1. bare Ru(0001) surface, reaction Ru(tmm)(CO)3 → C7H5O3Ru* + H* (by C-H scission; Ru(tmm)(CO)3 = tricarbonyl(trimethylenemethane)ruthenium) at a full inhibitor layer of 2,2,6,6-tetramethyl-3,5-heptanedione (enol) (bound by Hthd → C11H19O2* + ½ H2; 1.9 per nm²), 10 Pa gas pressure, 1.57 nm² cell: transition-state theory on optB88-vdW//r2SCAN+rVV10 (remark: not checked against measurements; an unconfirmed saddle; the inhibitors move aside, over an unknown barrier; the top may be a constrained point on the way into the layer; with estimated vibrations) Arrhenius activation energy for reaction from the adsorbed state (250 °C) 2.34 eV, log k (base 10, k in s⁻¹) for the surface reaction from the adsorbed state at 250 °C -10.1, log10 k_r (reverse reaction, k_r in s⁻¹) at 250 °C 7.0, log10 of the reactive sticking coefficient at 250 °C -21.6
2. bare W(110) surface, reaction [C6H4N3]H* + HfCp(NMe2)3 → [C6H4N3]Hf(C5H5)(NMe2)2* + HNMe2 (HfCp(NMe2)3 = (cyclopentadienyl)tris(dimethylamido)hafnium) at a full inhibitor layer of benzotriazole (bound by benzotriazole → C6H5N3*; 2.0 per nm²), 10 Pa gas pressure, 1.48 nm² cell: transition-state theory on r2SCAN+rVV10 (remark: not checked against measurements; a spectator ligand has slipped on or left its metal; from a constrained structure, not a true saddle; with estimated vibrations) Arrhenius activation energy for reaction from the adsorbed state (250 °C) 0.98 eV, log10 of the prefactor of the reaction from the adsorbed state in s⁻¹ at 250 °C 8.2, log k (base 10, k in s⁻¹) for the surface reaction from the adsorbed state at 250 °C -1.3, log10 of the reactive sticking coefficient at 250 °C -9.4